Calculated properties

Task: estimate the r2SCAN result for Re2Co2BeSi (space group C2/m).
Answer: volume 11.0 Å³ per atom